{"formula": "Σ5 (210)[001] symmetric tilt GB in CsCl-type NiAl with Co on Al sites", "case": "2.73 solute atoms per nm²", "xc": "r2SCAN + Landauer transport", "remark": "this method missed its lab check on pure metals' clean boundaries; what a magnetic solute adds depends strongly on the functional; the functionals differ on the solute's moment; may not be converged", "specific resistance, ↑ spin channel only [fΩ m²]": 1.91, "spin-down specific resistance [fΩ m²]": 2.24}
{"formula": "Mn-decorated Σ3(112)/[1-10] STGB in fcc-Cu", "case": "substituting for Cu, 6.39 solute atoms per nm²", "xc": "PBEsol + Landauer transport", "remark": "the same calculation in r2SCAN missed its lab check on pure metals' clean boundaries; what a magnetic solute adds depends strongly on the functional; may not be converged", "specific resistance, ↑ spin channel only [fΩ m²]": 0.333, "spin-down specific resistance [fΩ m²]": 1.17}
{"formula": "Mn_Si substitutional defect at the (011) twin boundary of MnP-type NiSi", "case": "1.51 solute atoms per nm²", "xc": "r2SCAN + Landauer transport", "remark": "this method missed its lab check on pure metals' clean boundaries; the solute hardly binds there; the solute's site lies off the boundary plane; what a magnetic solute adds depends strongly on the functional; may not be converged", "specific resistance, ↑ spin channel only [fΩ m²]": 4.52, "spin-down specific resistance [fΩ m²]": 4.49}
{"formula": "L1₂ Al3Sc Σ11 (113)[1-10] symmetric tilt grain boundary with Co replacing Al", "case": "0.9 solute atoms per nm²", "xc": "LDA + Landauer transport", "remark": "the same calculation in r2SCAN missed its lab check on pure metals' clean boundaries; the solute hardly binds there; the solute's site lies off the boundary plane; what a magnetic solute adds depends strongly on the functional; the functionals differ on the solute's moment; may not be converged; its magnetic state is unsure", "specific resistance, ↑ spin channel only [fΩ m²]": 3.66, "spin-down specific resistance [fΩ m²]": 3.66}
{"formula": "Mn impurity in the Σ = 7 (0001) twist grain boundary of hcp ruthenium", "case": "substituting for Ru, 2.26 solute atoms per nm²", "xc": "PBEsol + Landauer transport", "remark": "the same calculation in r2SCAN missed its lab check on pure metals' clean boundaries; the functionals differ widely on the added resistance; what a magnetic solute adds depends strongly on the functional; may not be converged", "specific resistance, ↑ spin channel only [fΩ m²]": 1.31, "spin-down specific resistance [fΩ m²]": 1.42}